Simulation summary

formula  symmetry  case  theory  remark  result
Zr3Co4Ge2Si2  Immm  -  DFT-HSE06  -  calculated band gap 0.00 eV
Au₂W  #191  -  MACE-MPA-0 (machine-learned potential)  -  elastic constant C44 41.76 GPa; Poisson's ratio (Hill average) 0.363; longitudinal speed of sound in a polycrystal 3.961 km/s; transverse speed of sound in a polycrystal 1.835 km/s; elastic Debye temperature 240.9 K
ScMn2Ga4  I4/mmm  -  MACE-MPA-0 (machine-learned potential)  -  bulk modulus 80 GPa
AlMg₃Pd₄  #123  P4/mmm order with 33% unlike pairs  DFT-r2SCAN  -  volume 15.3 Å³/atom
PdRu₆Sn₄  #156  -  vdW-DF2  doubtful  volume 18.8 Å³/atom
Cd₄PbSe₅  #44  -1.5% uniaxial strain along [001]  DFT-HSE06  -  calculated band gap 1.93 eV
AuHSe  #2  -  HSE06+D3(BJ)  -  calculated band gap 0.00 eV
VIr  Pm-3m  -  PBEsol+DMFT  -  calculated band gap 0.00 eV
MnCo2Pt9  P4/mmm  -  MACE-MPA-0 (machine-learned potential)  -  bulk modulus 242 GPa
Ag₂AlGaS₄  #82  -  PBEsol+D3  -  electron effective mass 0.19 m_e
C₆H₈N₂  #14  at 3 GPa  r2SCAN+D3(BJ)  -  longest distance from N to its first shell of neighbours 1.336 Å; change in volume -13.88 %
BaClO₆Rh  #149  -  DFT-PBEsol  doubtful: two programs disagree under PBEsol  electron effective mass 2.16 m_e
Au₂MgSe₄Si  #121  -  DFT (LDA)  -  calculated band gap 0.00 eV
Pt2CuZn  Pmmm  -  DFT-PBEsol  -  bulk modulus 214 GPa
Co₃Cu₃Pt  #44  -  EAM (force field)  -  volume 11.7 Å³/atom
Cd₂LuO₂P₂Y  #10  on the lattice of YLuZn2P2O2  DFT-HSE06  -  calculated smallest direct gap 1.484 eV; median energy of the optical transitions 5.592 eV
InGa2NAsP  Cm  -  DFT-HSE06  doubtful: it includes the strain energy of another functional's geometry  energy relative to the Pm order with 67% unlike pairs 3.567 meV/atom
Pb₄Se₂SnTe₃  #44  +1.5% biaxial strain in the (010) plane  DFT-HSE06  -  calculated band gap 0.84 eV
NaSnBi  P63mc  -  PET-MAD-S 1.6 (machine-learned potential)  without LO-TO splitting  highest zone-center phonon 151 cm-1
As₄Ga₄HgSe  #160  +3.6% uniaxial strain along [1-100]  DFT-HSE06  -  calculated band gap 0.76 eV
HfMg₂O₆P  #146  -  SevenNet-0 (machine-learned potential)  -  volume 11.8 Å³/atom
Al₈Fe₉In₄  #1  +1.5% biaxial strain in the (100) plane  DFT-r2SCAN  -  density of states within about 0.4 eV of the Fermi level 0.416 states/eV per atom; spin polarisation near the Fermi level -38.84 %; largest spin moment on one atom 2.631 μB; energy relative to the unstrained cell 4.746 meV/atom; mean in-plane stress, positive in tension 3.205 GPa
orthorhombic lead(II) oxide  -  +3.6% biaxial strain in the (100) plane  rev-vdW-DF2  doubtful: two programs disagree under rev-vdW-DF2  energy relative to the unstrained cell 11.99 meV/atom
STe₅Zn₆  #156  -1.5% biaxial strain in the (10-10) plane  DFT-HSE06  -  volume 26.9 Å³/atom
Cr₂FeN  #194  -  PET-OMat-S (machine-learned potential)  -  lowest optical phonon at the zone centre (negative if imaginary) 46.43 cm⁻¹
Nb₃Zn₂  #139  -  SOGGA  -  formation energy 0.06 eV/atom
C6F8O4  P-1  at 3 GPa  r2SCAN+D3(BJ)  -  volume 10.2 Å³/atom
Pt₂S₂Se₄Ti  #8  -  rev-vdW-DF2  -  calculated band gap 0.17 eV
PtS₄Sn  #109  -  PET-MAD-S 1.6 (machine-learned potential)  -  formation energy -0.20 eV/atom
PtTi  #166  -  WC  -  density of states within about 0.2 eV of the Fermi level 1.340 states/eV per atom; mean Fermi velocity 3.295 10⁵ m/s
RbSbTe2  R3m  -  PET-OMat-S (machine-learned potential)  -  formation energy -0.52 eV/atom
Br₆Ge₂Sr  #12  -  r2SCAN+rVV10  -  hole mass (harmonic mean over directions) 1.166 m_e; median energy of the optical transitions 5.657 eV